First-principles data

With r²SCAN, we obtain for tetragonal KZn4Sb3 [P4/mmm] a mass per unit volume of 5.242 g/cc, a mean nearest-neighbour (NN) spacing of 2.834 angstrom, a cell parameter a of 4.387 angstrom, a unit cell dimension c of 10.96 angstrom and a mean distance between the zinc site and the 9 closest atoms of 2.985 angstrom. With r2SCAN+D4, we obtain for ordered In$_{0.25}$Al$_{0.75}$Sb$_{0.5}$As$_{0.5}$ [Cm] (ε$_{biax}$ = +1.6% in the (010) plane) a mean atomic volume of 28 Å3/atom. With rev-vdW-DF2, we obtain for C$_2$N$_2$NbZr$_3$ [P-6m2] an E$_{form}$ of -1.4 eV atom⁻¹. Calculations on Sn3Ge2C [I-4m2] with r²SCAN yield a lowest optical phonon frequency at Γ (imaginary shown as negative) of 51.89 cm⁻¹. With r²SCAN, we obtain for lead cadmium tin telluride (Pb$_2$CdSnTe$_4$) [R-3m] a lowest optical phonon frequency at Γ (imaginary shown as negative) of 22.16 cm⁻¹. With r2SCAN+D3(BJ)-ATM, we obtain for lithium indium iodide (Li$_2$InI$_3$) [P-4m2] (under 4 GPa pressure) a mean atomic volume of 29 Å3/atom. With PET-OMat-S+D3(BJ) (machine-learned potential), we obtain for Cl$_2$SSc$_2$Se [Pmm2] a mean atomic volume of 23 Å3/atom. With SevenNet-0 (machine-learned potential), we obtain for Cd4SeTe3 [P4/mmm] (remark: without LO-TO splitting) an ω$_{max}$(Γ) of 125 cm⁻¹.